C$_{17}$H$_{20}$Br$_{2}$O (P2$_{1}$); HSE; calculated band gap: 3.51 eV